DFT results

zinc-blende CdS [F-43m, #216] (P = 1 GPa) was studied in HSE, where its calculated bandgap energy equals 2.23 eV. As measured, CdS (sphalerite, F-43m) at ambient pressure has a band gap of 2.4 eV.
Within HSEsol, a sheet of ScTeCl (remark: doubtful) is found to have a VBM depth below vacuum of 4.92 eV.
Within PBE+U, NiZn2Ta2O8 [C2/c] is found to have a formation enthalpy of -2.54 eV atom⁻¹.
Within GGA-PBEsol, SnRuCa2O6 [P4/mmm, #123] (constrained to the Pb2RuSnO6 lattice) is found to have a density of states N(E) averaged over approximately E_F ± 0.2 eV of 0.330 states/eV per atom.
Within WC, ScTiO3 [R3c, #161] (remark: doubtful: it includes the strain energy of another functional's geometry) is found to have a formation enthalpy of -3.26 eV atom⁻¹.
Within SevenNet-l3i5+D3(BJ) (machine-learned potential), Al4TeSe2S [P3m1, #156] is found to have a stiffness matrix element C44 of 5.27 GPa and a VRH Poisson's ratio of 0.279.
Within r²SCAN, NbTi2HfN4 [P2/m, #10] (remark: doubtful: it includes the strain energy of another functional's geometry) is found to have a formation enthalpy of -1.72 eV atom⁻¹.
Within rVV10, HfTiO4 [R-3m] is found to have an average electron effective mass of 1.02 m0.
Within GGA-PBE, Nb5TaN6 [R32, #155] (P = 3 GPa) is found to have a V/N of 10.8 A^3/atom.
Cu8O2SeS [F-43m, #216] ((001)-plane biaxial strain: -3%, cell clamped out of plane) was studied in GGA-PBEsol (remark: doubtful), where its energy relative to the unstrained structure equals 19.32 meV per atom.
Within GW (G0W0 from PBE), B2 CsCl ((110)-plane biaxial strain: +1.5%, cell clamped out of plane) is found to have a calculated minimum direct band gap of 7.362 eV. As measured, unstrained CsCl (CsCl type, Pm-3m) has a band gap of 8.3 eV (mostly low-temperature values).
Ga2ZnSiO6 [P4/mmm, #123] was studied in r²SCAN, where its formation enthalpy equals -1.11 eV atom⁻¹.